DFT results

trigonal Ta4W2Mo3 (P-3m1, #164) | PBEsol | elastic constant C33: 386.9 GPa | elastic constant C44: 114.4 GPa | Poisson's ratio (Hill average): 0.323
monoclinic GdTaO4 (P2/c, #13), Sc_Gd center, substitution level 1/4 | r2SCAN | net spin moment of the cell: 21 μB | largest spin moment on one atom: 6.749 μB
(110) tetragonal NbRuRhAl surface (P4mm, #99), film thickness 4.2 Å | PBEsol | density of states within about 0.2 eV of the Fermi level: 0.701 states/eV per atom
AuCu2Sn3 (R-3), (11-20) surface, 7.3 Å film | r2SCAN | work function: 4.3 eV
Na5InS4 (P21/m), Zn substituting for In, 1 in 4 | DD-r2SCANH | calculated widest gap near the Fermi level: 2.778 eV | net spin moment of the cell: 1 μB | largest spin moment on one atom: 0.278 μB
monoclinic In2Sb4Se4Te5 (Cm, #8), 2D sheet, 1-layer | MGGAC | ionization energy: 5.6 eV
In4GaN5 (R3m), neutral N vacancy (site 3 of 5), 30-atom cell, from the pure elements | r2SCAN+D3(BJ) | formation energy: 1.8 eV
hexagonal NaSe (P63/mmc, #194), Sb_Se center, substitution level 1/16 | r2SCAN | net spin moment of the cell: 1 μB | largest spin moment on one atom: 0.280 μB
NbPt, (100) film, about 9 Å thick, with Ta for the outermost Nb | SCAN+rVV10 | work function: 5.1 eV
tetragonal ordered Sc2Te0.75S0.25 (I4mm, #107) | PET-MAD-S 1.6 (machine-learned potential) | bulk modulus: 44 GPa
(10-10) rhombohedral ScZr3Ru4 surface (R-3m, #166), film thickness 3.9 Å | vdW-DF-C09 (remark: doubtful: it includes the strain energy of another functional's geometry) | surface energy: 2.8 J/m²
orthorhombic ordered Al0.6In0.4P0.4Sb0.6 (Imm2, #44) | PET-OMat-S (machine-learned potential) | longitudinal speed of sound in a polycrystal: 4.575 km/s | transverse speed of sound in a polycrystal: 2.568 km/s | elastic Debye temperature: 279.4 K
beta′-MoO3, Ni_Mo center (site 1 of 2), substitution level 1/8 | r2SCAN | calculated widest gap near the Fermi level: 1.049 eV | calculated gap between filled and empty levels: 1.049 eV; vs observed: undoped MoO3 (α): band gap = 3.0 eV (approximate, reported values vary from 2.7 to 3.2 eV)
cubic ZnO (F-43m, #216), H_O center, substitution level 1/16 | MVS | calculated widest gap near the Fermi level: 1.938 eV | calculated gap between filled and empty levels: 0.000 eV; vs observed: undoped ZnO (zinc blende, F-43m): band gap = 3.27 eV
rhombohedral Sr2AuN (R3m, #160) | PBEsol | formation energy: -0.6 eV per atom
Zn2MnPN4 (Fmm2) | PBEsol | calculated gap between filled and empty levels: 0.078 eV | calculated widest gap near the Fermi level: 0.237 eV